Simulation summary

With r²SCAN, we obtain for Ta2Nb4Mo (P-1) a 44 component of the elastic stiffness tensor in Voigt notation of 36.9 GPa, a 55 component of the elastic stiffness tensor in Voigt notation of 55.6 GPa, a 66 component of the elastic stiffness tensor in Voigt notation of 54.5 GPa, a 14 component of the elastic stiffness tensor in Voigt notation of -3.0 GPa, a 15 component of the elastic stiffness tensor in Voigt notation of -2.2 GPa and a 16 component of the elastic stiffness tensor in Voigt notation of 1.3 GPa. Calculations on WF6 (Pnma) with HSE yield a calculated band-gap energy of 6.99 eV. With r²SCAN, we obtain for MnPd2Zn (I4/mmm) a CIELAB lightness L* of 83, a redness (a*) of 0.00, a CIELAB b* of 0.00 and a CIE 1976 a,b chroma of 0.00. With r²SCAN shifted to the HSE06 gap, we obtain for alpha-aluminium phosphate a photon energy at which the direct absorption coefficient reaches 1 μm⁻¹ of 9.05 eV, a calculated energy difference ΔE (absorption onset minus band gap) of 1.34 eV, a photon energy at which the direct absorption coefficient reaches 10 μm⁻¹ of 9.58 eV, an α_dir(589 nm) of 0.00 per μm and an ideal PCE at 0.5 μm absorber thickness (direct transitions only) of 0.0 %. Calculations on La2ScZn (Imm2) with r²SCAN yield a bulk modulus of 40 GPa. Calculations on Ca4FeAl5Si6O24(OH)2 (Pm) with r²SCAN+U yield a Fe-site Vzz of -9.90 ×10²¹ V/m² and a ηQ(Fe) of 0.36. With HSE, we obtain for Rb3VBr7 (Cm) a calculated band-gap energy of 1.53 eV. With r²SCAN+rVV10, we obtain for C36H20Fe4O12P2S2 (P-1) a 3p-projected electron count per P site in the occupied bands of 3.0, an occupied P 3p band center relative to the valence band maximum of -3.39 eV, a 2p-projected electron count per O site in the occupied bands of 4.4, an occupied O 2p band center relative to the valence band maximum of -6.20 eV, a 3p-projected electron count per S site in the occupied bands of 4.1 and an occupied S 3p band center relative to the valence band maximum of -3.19 eV. Calculations on BaPd8P4 (I4/m) with r²SCAN yield a Ba-site Vzz of 8.16 ×10²¹ V/m², a ηQ(Ba) of 0.00, an unsigned quadrupole coupling constant (QCC) of Ba of 46.6 MHz, a frequency of the uppermost Ba NQR line of 23.3 MHz, a P-site Vzz of -2.75 ×10²¹ V/m² and a ηQ(P) of 0.33. Calculations on NbVS4 (Cmm2) with r²SCAN+rVV10 (remark: elastically unstable) yield a 11 component of the elastic stiffness tensor in Voigt notation of 181 GPa, a 12 component of the elastic stiffness tensor in Voigt notation of 10.4 GPa, a 13 component of the elastic stiffness tensor in Voigt notation of 55.3 GPa, a 22 component of the elastic stiffness tensor in Voigt notation of 42.9 GPa, a 23 component of the elastic stiffness tensor in Voigt notation of 4.6 GPa and a 33 component of the elastic stiffness tensor in Voigt notation of 175 GPa. Calculations on LaMg2InSi (I4mm) with r²SCAN yield an In–Si nearest-neighbor distance of 2.62 angstrom, a Mg–Si nearest-neighbor distance of 2.75 angstrom and a La–Si nearest-neighbor distance of 3.37 angstrom. With r²SCAN, we obtain for Sr2ScO3Cl (P4/nmm) a 11 component of the elastic stiffness tensor in Voigt notation of 160 GPa, a 12 component of the elastic stiffness tensor in Voigt notation of 70.3 GPa, a 13 component of the elastic stiffness tensor in Voigt notation of 43.1 GPa, a 33 component of the elastic stiffness tensor in Voigt notation of 107 GPa, a 44 component of the elastic stiffness tensor in Voigt notation of 41.6 GPa and a 66 component of the elastic stiffness tensor in Voigt notation of 72.2 GPa.